First-principles data

RuNiAl2 (space group P4/mmm, no. 123) by PBEsol => ΔH_f -0.68 eV atom⁻¹
I-Cu2WS4 (space group I-42m) by PET-OMAD-S+D3(BJ) (machine-learned potential) => ΔH_f -0.46 eV atom⁻¹
Ca3MgCdO5 (space group Imm2, no. 44) by PBEsol => ΔH_f -2.58 eV atom⁻¹
LuCuAuIn (space group F-43m, no. 216) by PET-OMat-S (machine-learned potential) => ΔH_f -0.48 eV atom⁻¹
LiAg3H4F8 (space group R-3m, no. 166) by SevenNet-l3i5 (machine-learned potential) => ΔH_f -1.57 eV atom⁻¹
zinc aluminate spinel (space group Fd-3m, no. 227) by PBE (remark: doubtful: it includes the strain energy of another functional's geometry) => ΔH_f -2.62 eV atom⁻¹; vs measured: formation enthalpy = -2067 kJ/mol, or -3.06 eV/atom (cubic)
Ni3Sb4 (space group C2/m, no. 12) by PET-OMat-S (machine-learned potential) => ΔH_f -0.14 eV atom⁻¹
SnGeSi4O12 (space group C2, no. 5) by PBE => ΔH_f -2.33 eV atom⁻¹
Si4SnGe3 (space group P-43m, no. 215) by PBE => ΔH_f 0.08 eV atom⁻¹
FeCo2Pd5 (space group Pm, no. 6) by MACE-MPA-0 (machine-learned potential) => ΔH_f 0.00 eV atom⁻¹
TiIn3O6 (space group R3, no. 146) by RPBE (remark: doubtful: it includes the strain energy of another functional's geometry) => ΔH_f -1.68 eV atom⁻¹
Al2GaP3 (space group Cmc21) by PBE => ΔH_f -0.56 eV atom⁻¹
NbWTe4 (space group Cm, no. 8), nanosheet, 1 layer by rev-vdW-DF2 (remark: doubtful: it includes the strain energy of another functional's geometry) => ΔH_f -0.07 eV atom⁻¹
HfSi3O8 (space group C2, no. 5) by r2SCAN+rVV10 (remark: doubtful: it includes the strain energy of another functional's geometry) => ΔH_f -3.15 eV atom⁻¹
Sc3RuIr2P3 (space group Amm2, no. 38) by PBE (remark: doubtful: it includes the strain energy of another functional's geometry) => ΔH_f -1.19 eV atom⁻¹
HgZn7S8 (space group Pm, no. 6) by PBE => ΔH_f -0.70 eV atom⁻¹
GaInAsBi (space group R3m) by rSCAN (remark: doubtful: it includes the strain energy of another functional's geometry) => ΔH_f -0.19 eV atom⁻¹
Na2CdSi (space group F-43m, no. 216) by PBEsol (remark: doubtful: it includes the strain energy of another functional's geometry) => ΔH_f 0.06 eV atom⁻¹
Ca2SbCl (space group P3m1) by PET-MAD-S 1.6 (machine-learned potential) => ΔH_f -1.72 eV atom⁻¹
Hg2Zn3S4Se (space group R3m, no. 160) by PET-MAD-S 1.6 (machine-learned potential) => ΔH_f -0.64 eV atom⁻¹
Sr5Si2Se (space group P4/mmm, no. 123) by PBE => ΔH_f -0.58 eV atom⁻¹
HfO2 (space group P42/nmc) by RPBE (remark: doubtful: it includes the strain energy of another functional's geometry) => ΔH_f -3.17 eV atom⁻¹; vs measured: HfO2 (monoclinic, P21/c): formation enthalpy = -1144.7 kJ/mol, or -3.9547 eV/atom (298 K)
Au3Ag2Cu7 (space group P-4m2) by PBEsol => ΔH_f -0.01 eV atom⁻¹
ferroelectric lithium metatantalate (space group R3c, no. 161) by SevenNet-l3i5+D3(BJ) (machine-learned potential) => ΔH_f -2.76 eV atom⁻¹; vs measured: formation enthalpy = -1419.2 kJ/mol (hexagonal, 298 K)